{"formula": "single Mo adatom at an A step (with a square microfacet) of Zn(0001)", "xc": "RPBE", "remark": "the same calculation in r2SCAN+rVV10 missed its lab check on barriers; the adatom is metastable, as it's lower once it enters or rearranges the surface; the adatom is partly embedded, or the surface buckles under it; probably depends on the cell's size; functionals disagree on its spin", "diffusion barrier for hopping along the lower step edge [eV]": 0.871}
{"formula": "adsorbed Hf monomer at a type-B step (triangular microfacet) on Ti(0001)", "xc": "r2SCAN+rVV10", "remark": "this method missed its lab check on barriers; the adatom is metastable, as it's lower once it enters or rearranges the surface", "diffusion barrier for hopping along the lower step edge [eV]": 0.445, "energy barrier for an adatom at the upper step edge to hop down to the lower terrace [eV]": 1.460, "Ea for step descent by exchange (initial state at the upper step edge) [eV]": 0.440}
{"formula": "stepped Pt(100) surface with a single W adatom at a close-packed step", "xc": "DFT (PBEsol)", "remark": "the same calculation in r2SCAN+rVV10 missed its lab check on barriers; the adatom is metastable, as it's lower once it enters or rearranges the surface", "diffusion barrier for hopping along the lower step edge [eV]": 1.200, "energy barrier for an adatom at the upper step edge to hop down to the lower terrace [eV]": 2.355, "Ea for step descent by exchange (initial state at the upper step edge) [eV]": 0.126}
{"formula": "single Hf adatom at an A step (with a square microfacet) of Au(111)", "xc": "r2SCAN+rVV10", "remark": "this method missed its lab check on barriers; the adatom is metastable, as it's lower once it enters or rearranges the surface; it may sink or react before it hops", "diffusion barrier for hopping along the lower step edge [eV]": 0.527, "energy barrier for an adatom at the upper step edge to hop down to the lower terrace [eV]": 0.899, "Ea for step descent by exchange (initial state at the upper step edge) [eV]": 0.182}
{"formula": "single W adatom at an A step (with a square microfacet) of Ru(0001)", "xc": "DFT (PBEsol)", "remark": "the same calculation in r2SCAN+rVV10 missed its lab check on barriers; the adatom is metastable, as it's lower once it enters or rearranges the surface; the saddle is unconfirmed", "diffusion barrier for hopping along the lower step edge [eV]": 1.244}